Q: What does PBEsol give for monoclinic HfSn2PtS8 (space group C2/m)?
A: The heat of formation is -0.68 eV atom⁻¹.

Task: estimate the SCAN+rVV10 result for rhombohedral VMn3Te8 (space group R-3m) (remark: doubtful: it includes the strain energy of another functional's geometry).
Answer: heat of formation -0.37 eV atom⁻¹

Q: What does PET-OMat-S (machine-learned potential) give for hexagonal Na6CrS4 (space group P6_3mc)?
A: The heat of formation is -0.94 eV atom⁻¹.

Q: What does HSE06 give for rhombohedral Na2MgHgF6 (space group R3) (ordered, space group R3, 77% unlike pairs)?
A: The heat of formation is -2.69 eV atom⁻¹.